{"formula": "hydroxylated α-cristobalite SiO₂(101) (single silanols, 4.9 OH/nm²)", "case": "band of the rock of CH3 bonded to N (mixed with the bend of NH bonded to C and Hf; the lower in wavenumber of 2 such; one mode per cell) at the reacting site after the step O-HfCl3* + MeNH2 → O-HfCl2(NHMe)* + HCl (earlier: HfCl4 binds at O-H and loses Cl as HCl), supercell cross-section 1.6 nm²", "xc": "r2SCAN+rVV10", "remark": "such values missed their lab check in r2SCAN+rVV10; the product may have lower forms", "ω_harm [cm-1]": 1063, "harmonic wavenumber with deuterium substituted for hydrogen [cm-1]": 780}